Simulation summary

## 1T-PtSSe, atomically thin sheet, 2 layers thick
PBE+D3(BJ) results
mean distance to the closest neighbouring atom: 2.448 Å
thickness d from the bottommost to the topmost atom: 7.413 Å
average spacing between adjacent layers: 4.860 Å

## tetragonal hafnium nitride (HfN) [#139]
LDA results
near-Fermi-level density of states (DOS, window half-width ≈ 0.4 eV): 0.306 states/eV per atom

## Hf2SSe2Te [P3m1], P substituting for Te, 1 in 4
r²SCAN+D3(BJ) results
remark: doubtful
near-Fermi-level density of states (DOS, window half-width ≈ 0.4 eV): 0.127 states/eV per atom

## orthorhombic tantalum niobium oxide (TaNbO5) [#31], (100) surface, t_film = 9.6 Å
PBE results
IP: 6.22 eV

## orthorhombic GeO4Si [#47]
LAK results
electron band mass: 0.35 m₀

## rhombohedral GeMg2O6Sn [#146]
HSEsol results
computed E_gap: 4.55 eV

## rhombohedral tin zinc selenide (SnZnSe2) [#160], atomically thin sheet, layer number N = 1
PBE+D3(BJ) results
remark: doubtful
electron band mass: 0.44 m₀

## rhombohedral CdSeTeZn [#160], (11-20) surface, t_film = 4.3 Å
optB88-vdW results
IP: 5.70 eV